Calculated properties

orthorhombic LaCoIr [Imma], platinum replacing cobalt, 8.33% Pt doping / PBEsol / electronic density of states near the Fermi level (within about 0.4 eV): 1.112 states/eV per atom
tetragonal TiPt$_{9}$Cu$_{2}$ [P4/mmm] / r²SCAN / electronic density of states near the Fermi level (within about 0.4 eV): 0.843 states/eV per atom
TiPd2 [C2/m] / HSE06 / electronic density of states near the Fermi level (within about 0.4 eV): 0.396 states/eV per atom
Mo3SnS4Se4 [P3m1] / r²SCAN / electronic density of states near the Fermi level (within about 0.4 eV): 0.135 states/eV per atom
rhombohedral Ca$_{3}$Pt$_{8}$In [R3m], tin replacing indium, 1 out of 4 / r2SCAN+SOC / electronic density of states near the Fermi level (within about 0.4 eV): 0.468 states/eV per atom
A15 Nb$_{3}$Au, scandium replacing gold, 1 out of 8 / BEEF-vdW / electronic density of states near the Fermi level (within about 0.4 eV): 1.167 states/eV per atom
rhombohedral Ru$_{6}$NiAl$_{7}$ [R$\bar{3}$] / TM / electronic density of states near the Fermi level (within about 0.4 eV): 0.688 states/eV per atom
orthorhombic Zn$_{2}$SiGeAs$_{4}$ [Ama2] / MGGAC / electronic density of states near the Fermi level (within about 0.4 eV): 0.051 states/eV per atom